Calculated properties

formula  symmetry  measured  functional  theoretical E_gap [eV]
lithium aluminum nitride  I-42d  Li3AlN2 (Ia-3): band gap 4.4 eV (direct)  HSE06  4.0